Calculated properties

aqueous conversion of [Hg(SO4)(OH)(H2O)2]⁻ (seesaw, singlet, ligand bound by 1 sulfuryl O) to [Hg(SO4)(OH)(H2O)]⁻ (T-shaped, singlet, ligand bound by 1 sulfuryl O), balanced by liquid water; ligand, in any protonation state: sulfate | ωB97M-V/SMD//B3LYP-D4 with 12 explicit outer waters and a learned potential's vibrations (remark: not checked against measurements; unsure by about 10 kJ/mol) | standard Gibbs energy difference (products − reactants) at 25 °C 16.0 kJ mol⁻¹
aqueous conversion of [Co(NH3)6]²⁺ (octahedral, quartet) to [Co(NH3)6]²⁺ (octahedral, doublet) | ωB97M-V/SMD//B3LYP-D4 with 12 explicit outer waters and a learned potential's vibrations (remark: not checked against measurements; unsure by about 10 kJ/mol; a structure keeps a stray imaginary mode) | standard Gibbs energy difference (products − reactants) at 25 °C 13.0 kJ mol⁻¹
the aqueous conversion of [Fe(C6H6NO6)(H2O)2] (distorted octahedral, sextet, ligand bound by 1 amine N and 3 carboxyl O) to [Fe(C6H6NO6)(H2O)3] (capped octahedral, sextet, ligand bound by 1 amine N and 3 carboxyl O), balanced by liquid water; ligand, in any protonation state: nitrilotriacetate | ωB97M-V/SMD//B3LYP-D4 with no outer waters (remark: not checked against measurements) | standard Gibbs energy difference (products − reactants) at 25 °C 8.0 kJ mol⁻¹
aqueous conversion of [WO2(C2H3O2)(OH)(H2O)2] (distorted octahedral, singlet, ligand bound by 1 carboxyl O) to [WO2(C2H4O2)(OH)2(H2O)] (octahedral, singlet, ligand bound by 1 carboxyl O, protonated at carboxyl O), balanced by liquid water; ligand, in any protonation state: acetate | LC-ωPBE-D3(BJ)/SMD//B3LYP-D4 with no outer waters (remark: not checked against measurements) | standard Gibbs energy difference (products − reactants) at 25 °C -4.7 kJ mol⁻¹
aqueous conversion of [As(PO4)(OH)2]²⁻ (trigonal pyramidal, singlet, ligand bound by 1 phosphoryl O) to [AsO(HPO4)(OH)]²⁻ (trigonal pyramidal, singlet, ligand bound by 1 phosphoryl O, protonated at phosphoryl O), balanced by liquid water; ligand, in any protonation state: phosphate | r2SCAN-D4/SMD//B3LYP-D4 with no outer waters (remark: not checked against measurements) | standard Gibbs energy difference (products − reactants) at 25 °C 7.0 kJ mol⁻¹
the aqueous conversion of [Cd(SO4)2(H2O)4]²⁻ (octahedral, singlet, ligand bound by 2 sulfuryl O) to [Cd(SO4)2(H2O)3]²⁻ (octahedral, singlet, ligand bound by 3 sulfuryl O), balanced by liquid water; ligand, in any protonation state: sulfate | ωB97M-V/SMD//B3LYP-D4 with no outer waters (remark: not checked against measurements) | standard Gibbs energy difference (products − reactants) at 25 °C 6.1 kJ mol⁻¹
the aqueous conversion of [Zn(C7H4O3)(H2O)4] (octahedral, singlet, ligand bound by 1 carboxyl O and 1 phenolic O) to [Zn(C7H5O3)(OH)(H2O)3] (trigonal bipyramidal, singlet, ligand bound by 1 carboxyl O, protonated at phenolic O), balanced by liquid water; ligand, in any protonation state: salicylate | LC-ωPBE-D3(BJ)/SMD//B3LYP-D4 with no outer waters (remark: not checked against measurements) | standard Gibbs energy difference (products − reactants) at 25 °C 6.0 kJ mol⁻¹
aqueous conversion of [Cu(C3H5O3)(H2O)2] (distorted T-shaped, singlet, ligand bound by 1 carboxyl O, protonated at alcohol O) to [Cu(C3H5O3)(H2O)] (linear, singlet, ligand bound by 1 carboxyl O, protonated at alcohol O), balanced by liquid water; ligand, in any protonation state: L-lactate | ωB97M-V/SMD//B3LYP-D4 with no outer waters (remark: not checked against measurements) | standard Gibbs energy difference (products − reactants) at 25 °C -5.4 kJ mol⁻¹
the aqueous conversion of [Ce(C6H4O2)2(OH)(H2O)]²⁻ (roughly trigonal prismatic, doublet, ligand bound by 4 phenolic O) to [Ce(C6H4O2)2(OH)]²⁻ (square pyramidal, doublet, ligand bound by 4 phenolic O), balanced by liquid water; ligand, in any protonation state: catecholate | LC-ωPBE-D3(BJ)/SMD//B3LYP-D4 with no outer waters (remark: not checked against measurements) | standard Gibbs energy difference (products − reactants) at 25 °C -3.8 kJ mol⁻¹
aqueous conversion of [Zr(C2H4NO2)(C2H5NO2)(OH)(H2O)3]²⁺ (pentagonal bipyramidal, singlet, ligand bound by 1 amine N and 2 carboxyl O, protonated at amine N) to [Zr(C2H5NO2)2(OH)2(H2O)2]²⁺ (pentagonal bipyramidal, singlet, ligand bound by 3 carboxyl O, protonated at amine N ×2), balanced by liquid water; ligand, in any protonation state: glycinate | r2SCAN-D4/SMD//B3LYP-D4 with no outer waters (remark: not checked against measurements) | standard Gibbs energy difference (products − reactants) at 25 °C -7.3 kJ mol⁻¹
aqueous conversion of [WO2(C6H4O2)2]²⁻ (distorted octahedral, singlet, ligand bound by 4 phenolic O) to [WO2(C6H4O2)(C6H5O2)(OH)]²⁻ (octahedral, singlet, ligand bound by 3 phenolic O, protonated at phenolic O), balanced by liquid water; ligand, in any protonation state: catecholate | ωB97M-V/SMD//B3LYP-D4 with no outer waters (remark: not checked against measurements) | standard Gibbs energy difference (products − reactants) at 25 °C 23.5 kJ mol⁻¹
the aqueous conversion of [Zr(C6H6NO6)(OH)(H2O)3] (dodecahedral, singlet, ligand bound by 1 amine N and 3 carboxyl O) to [Zr(C6H6NO6)(OH)(H2O)2] (capped octahedral, singlet, ligand bound by 1 amine N and 3 carboxyl O), balanced by liquid water; ligand, in any protonation state: nitrilotriacetate | ωB97M-V/SMD//B3LYP-D4 with no outer waters (remark: not checked against measurements) | standard Gibbs energy difference (products − reactants) at 25 °C 0.3 kJ mol⁻¹
aqueous conversion of [TaO(C2O4)(OH)3]²⁻ (distorted octahedral, singlet, ligand bound by 2 carboxyl O) to [Ta(C2O4)(OH)5]²⁻ (pentagonal bipyramidal, singlet, ligand bound by 2 carboxyl O), balanced by liquid water; ligand, in any protonation state: oxalate | r2SCAN-D4/SMD//B3LYP-D4 with no outer waters (remark: not checked against measurements) | standard Gibbs energy difference (products − reactants) at 25 °C 21.6 kJ mol⁻¹
the aqueous conversion of [Ce(C2H7O7P2)(H2O)7]³⁺ (tricapped trigonal prismatic, singlet, ligand bound by 2 phosphoryl O, protonated at alcohol O and phosphoryl O ×3) to [Ce(C2H7O7P2)(H2O)8]³⁺ (capped square antiprismatic, singlet, ligand bound by 1 phosphoryl O, protonated at alcohol O and phosphoryl O ×3), balanced by liquid water; ligand, in any protonation state: 1-hydroxyethane-1,1-diphosphonate | ωB97M-V/SMD//B3LYP-D4 with no outer waters (remark: not checked against measurements) | standard Gibbs energy difference (products − reactants) at 25 °C 26.2 kJ mol⁻¹
aqueous conversion of [LaBr(H2O)7]²⁺ (square antiprismatic, singlet) to [LaBr(H2O)9]²⁺ (bicapped square antiprismatic, singlet), reaction balanced with liquid water | ωB97M-V/SMD//B3LYP-D4 with no outer waters (remark: not checked against measurements) | standard Gibbs energy difference (products − reactants) at 25 °C 15.0 kJ mol⁻¹
aqueous conversion of [Ca(C3H2O4)(OH)(H2O)5]⁻ (capped trigonal prismatic, singlet, ligand bound by 1 carboxyl O) to [Ca(C3H2O4)(OH)(H2O)4]⁻ (octahedral, singlet, ligand bound by 1 carboxyl O), balanced by liquid water; ligand, in any protonation state: malonate | ωB97M-V/SMD//B3LYP-D4 with no outer waters (remark: not checked against measurements) | standard Gibbs energy difference (products − reactants) at 25 °C -9.1 kJ mol⁻¹